Within r²SCAN, LaMg₂Ru (Pnma, #62) is found to have a CIE 1976 lightness of 77, an a* coordinate in CIELAB color space of -2, a b* (CIELAB color) of 0.00 and a C*ab of 2. Hf₄Co₂In₅ (P2/m, #10) was studied in r²SCAN, where its NN Hf–Co separation equals 2.58 Å, its NN Co–In separation equals 2.79 Å and its minimum In–In interatomic distance equals 2.97 Å. TiPt9In2 (P4/mmm) was studied in r²SCAN, where its electronic density of states at the Fermi level N(EF) equals 0.58 per eV per atom. Within r²SCAN, Pd₃CuAl₄ (R3, #146) is found to have an imaginary part of the dielectric constant due to interband transitions at 3 eV of 17 and an imaginary part of the dielectric constant due to interband transitions at 5 eV of 6.4.